First-principles data

TiSnO4 (Cmmm), (010) surface, 13.4 Å film; PBE; specific surface energy: 0.63 J m-2
ilmenite-type ZnSnO3 (R-3), (0001) surface, 9.5 Å film; MACE-MPA-0+D3(BJ) (machine-learned potential); specific surface energy: 0.82 J m-2
(110) W2VSi6 surface (Immm, #71), d_slab = 8.8 Å; PET-OMat-S (machine-learned potential); specific surface energy: 2.13 J m-2
(001) CuHfGe surface (I4/mmm, #139), d_slab = 13.3 Å; revPBE (remark: doubtful: it includes the strain energy of another functional's geometry); specific surface energy: 1.69 J m-2
(100) GaSc5N6 surface (C2/m, #12), d_slab = 6.8 Å; vdW-DF2 (remark: doubtful: it includes the strain energy of another functional's geometry); specific surface energy: 1.12 J m-2
Pd3Ag (I4/mmm), (100) surface, 3.9 Å film; EAM (force field); specific surface energy: 1.45 J m-2
(001) bcc Sr surface, d_slab = 7.0 Å; PET-OMat-S (machine-learned potential); specific surface energy: 0.30 J m-2
(100) D022 Ni3V surface (I4/mmm, #139), d_slab = 5.2 Å; PBEsol; specific surface energy: 3.06 J m-2
(110) CuPtZr2 surface (P4/mmm, #123), d_slab = 9.4 Å; PBEsol; specific surface energy: 1.68 J m-2
(001) anatase HfO2 surface, d_slab = 7.8 Å; PBE (remark: doubtful: it includes the strain energy of another functional's geometry); specific surface energy: 1.20 J m-2
(11-20) GaAlAsBi surface (R3m, #160), d_slab = 8.6 Å; PBE+D3(BJ); specific surface energy: 0.54 J m-2
(010) NiPtSi2 surface (Pmn21, #31), d_slab = 10.8 Å; PBEsol (remark: doubtful: it includes the strain energy of another functional's geometry); specific surface energy: 2.05 J m-2
(10-11) rhombohedral TiCdO3 surface, d_slab = 17.4 Å; MACE-MPA-0+D3(BJ) (machine-learned potential); specific surface energy: 1.27 J m-2
(11-20) BiNaS2 surface (R-3m, #166), d_slab = 4.1 Å; revPBE+D3(BJ) (remark: doubtful: it includes the strain energy of another functional's geometry); specific surface energy: 0.57 J m-2
(11-20) NbTaN surface (P3m1, #156), d_slab = 7.7 Å; rev-vdW-DF2 (remark: doubtful: it includes the strain energy of another functional's geometry); specific surface energy: 3.04 J m-2
wurtzite MgSe (P63mc), (11-20) surface, 8.4 Å film; PET-OMAD-S (machine-learned potential); specific surface energy: 0.44 J m-2
(11-20) SnCdAs2 surface (R-3m, #166), d_slab = 4.0 Å; RPBE (remark: doubtful: it includes the strain energy of another functional's geometry); specific surface energy: 0.04 J m-2
Ti5C2N3 (C2/m), (100) surface, 8.7 Å film; PBE; specific surface energy: 3.85 J m-2
L12 LaPd3 (Pm-3m), (111) surface, 7.2 Å film; r2SCAN (remark: doubtful: it includes the strain energy of another functional's geometry); specific surface energy: 1.22 J m-2
(11-20) CSi3 surface (P3m1, #156), d_slab = 3.4 Å; PW91 (remark: doubtful: it includes the strain energy of another functional's geometry); specific surface energy: 0.55 J m-2
MgZn4S4Se (R3m), (11-20) surface, 5.9 Å film; PBE; specific surface energy: 0.39 J m-2
(100) CuLiO2 surface (C2/m, #12), d_slab = 12.5 Å; PBEsol; specific surface energy: 0.25 J m-2
(11-20) CSi7 surface (R3m, #160), d_slab = 9.1 Å; Tersoff (force field); specific surface energy: 0.80 J m-2
(10-10) wurtzite AlAs surface, d_slab = 3.5 Å; PET-MAD-S 1.6 (machine-learned potential); specific surface energy: 0.59 J m-2
(001) orthorhombic IrSi surface, d_slab = 12.5 Å; PBE (remark: doubtful: it includes the strain energy of another functional's geometry); specific surface energy: 2.19 J m-2
NbFeSb (F-43m), (110) surface, 8.4 Å film; MACE-MPA-0+D3(BJ) (machine-learned potential); specific surface energy: 2.31 J m-2
CaBi2 (Cmcm), (001) surface, 9.1 Å film; SevenNet-0 (machine-learned potential); specific surface energy: 0.31 J m-2
(111) fluorite-type CoSi2 surface, d_slab = 12.2 Å; PBE (remark: doubtful: it includes the strain energy of another functional's geometry); specific surface energy: 1.52 J m-2
(11-20) ordered Hf0.5Zr0.5N surface (P-6m2, #187), d_slab = 6.3 Å; PBE; specific surface energy: 2.40 J m-2
(010) VO2 surface (Pnma, #62), d_slab = 7.7 Å; PBE; specific surface energy: 0.44 J m-2
(010) ordered Sn0.5Si0.5O2 surface (Cmmm, #65), d_slab = 9.7 Å; LDA; specific surface energy: 1.60 J m-2
(100) ordered W0.5Mo0.5Si2 surface (C2/m, #12), d_slab = 11.7 Å; PBE (remark: doubtful: it includes the strain energy of another functional's geometry); specific surface energy: 2.51 J m-2